compound	space group	method	result
ordered AlAs₀.₈Sb₀.₂	R3m, #160	DFT-LDA	electron effective mass 0.32 m₀
Fe₃CoPtNi	Amm2, #38	DFT (PBE)	cell length a 3.626 Å; unit cell dimension b 3.715 Å; lattice constant c 10.93 Å; density 10.83 g/cm³; average nearest-neighbor distance ⟨dNN⟩ 2.528 Å; shortest interatomic contact 2.485 Å